formula	symmetry	system	functional	electron work function [eV]
Ti3GeN	Cmcm	(010) surface, ending in Ge over 2 Ti	DFT (r2SCAN)	4.8
(111) SrPtGe surface	P2₁3, No. 198	outermost layer 3 Ge, subsurface Pt	DFT (r2SCAN)	4.3
(101̄) La₄IrSe₂S surface	P2/m, No. 10	outermost layer La₂IrSe, subsurface La₂SeS	r2SCAN+rVV10	3.1
(101̄1) Sn₄As₃ surface	R3̄m, No. 166	outermost layer Sn, subsurface As and As	r2SCAN+rVV10	4.5